Calculated properties

polar o-phase (Pca21) Hf₀.₅Zr₀.₅O₂ (001) film with 6 layers of metal ions and vacuum on both sides, polar axis c, Hf and Zr in alternate planes, with 1 × (O replaced by N on the positive face and H⁺ added on the negative face) per 26 Å² cell
functional: r²SCAN on r²SCAN+rVV10 geometries
remark: not checked against measurements; sensitive to the arrangement of H
difference in vacuum energy level, positively poled face minus negatively poled face: 1.36 eV